DFT results

Cl on O's site next to Si on Al's site in α-Al2O3 (R-3c) (in its lowest form at each charge) was studied in HSE (remark: the supercell may bias an open shell's anisotropy; not checked against measurements), where its P_min (q = -1, EF at VBM), lowest principal value of the elastic dipole tensor Pij (P > 0 for expansion) equals 22.4 eV, its intermediate principal component of the defect elastic dipole in charge state -1, Fermi energy at the valence-band maximum, positive for a defect that expands the host equals 37.9 eV and its maximum eigenvalue of the elastic dipole tensor Pij for q = -1 and EF = E_VBM (positive = expansive) equals 49.6 eV.

A complex of Al substituting for Si and Al substituting for Si in alpha-quartz silicon dioxide (P3_221, #154) (most stable configuration of each charge state) was studied in HSEsol (remark: the supercell may bias an open shell's anisotropy; not checked against measurements), where its P_min (q = +1, EF at VBM), lowest principal value of the elastic dipole tensor Pij (P > 0 for expansion) equals -9.8 eV, its intermediate principal component of the defect elastic dipole in charge state +1, Fermi energy at the valence-band maximum, positive for a defect that expands the host equals 6.3 eV and its maximum eigenvalue of the elastic dipole tensor Pij for q = +1 and EF = E_VBM (positive = expansive) equals 13.4 eV.